r2SCAN+rVV10 run on Cd5OS4 (I-4m2) finished: total magnetic moment per atom = 0.00 μB per atom